{"compound": "Sr0.5Ca0.5SnO3/SrZrO3 on NdScO3(001)", "method": "a dielectric-dependent hybrid+SOC", "remark": "this method failed a lab check: barrier for electrons", "conduction band discontinuity ΔEc (positive if higher in SrZrO3) [eV]": 1.51}
{"compound": "orthorhombic sodium pentasulfide (110) on a cubic indium phosphide (110) substrate", "method": "r2SCAN+rVV10 with HSE06 band edges", "valence band discontinuity ΔEv (positive if higher in Na2S5) [eV]": -0.488, "conduction band discontinuity ΔEc (positive if higher in Na2S5) [eV]": 0.910}
{"compound": "loellingite iron diarsenide (101)/cubic barium zirconate (100) interface", "method": "r2SCAN+rVV10", "work of separation (WoS) [J m⁻²]": 1.21, "minimum distance across the interface d_min [Å]": 1.95, "interfacial dipole [eV]": 1.61}
{"compound": "Cd0.5Zn0.5Se/Zn0.5Hg0.5Se, pseudomorphic on InP(001)", "method": "HSE06+SOC", "conduction band discontinuity ΔEc (positive if higher in Zn0.5Hg0.5Se) [eV]": -0.621, "valence band discontinuity ΔEv (positive if higher in Cd0.5Zn0.5Se) [eV]": -0.285, "calculated band gap Eg of Cd0.5Zn0.5Se [eV]": 1.75, "calculated band gap Eg of Zn0.5Hg0.5Se [eV]": 0.845}
{"compound": "bilayer with zirconium nitride chloride on top of phosphorene", "method": "HSE06 with r2SCAN's spin-orbit shift", "calculated band gap Eg of phosphorene [eV]": 1.55, "calculated band gap Eg of ZrNCl [eV]": 2.88}
{"compound": "tetragonal Fe4Pt", "space_group": "I4/m, No. 87", "method": "r2SCAN meta-GGA", "calculated density [g/cm³]": 11.02, "energy relative to the most stable decomposition products [meV per atom]": 5, "cohesive energy Ec [eV atom⁻¹]": 5.03, "N(EF) [per eV per atom]": 0.53}
{"compound": "β-In0.5Ga1.5O3/β-Ga2O3 on β-In0.25Ga1.75O3(001)", "method": "a dielectric-dependent hybrid+SOC", "conduction band discontinuity ΔEc (positive if higher in β-Ga2O3) [eV]": 0.237, "calculated band gap Eg of β-In0.5Ga1.5O3 [eV]": 4.56, "calculated band gap Eg of β-Ga2O3 [eV]": 4.80}
{"compound": "tetragonal yttrium pyrogermanate (100) on a cubic beryllium sulfide (111)A substrate, coincidence cell 3", "method": "r2SCAN+rVV10 with HSE06 band edges", "valence band discontinuity ΔEv (positive if higher in Y2Ge2O7) [eV]": -1.57, "conduction band discontinuity ΔEc (positive if higher in Y2Ge2O7) [eV]": 0.186}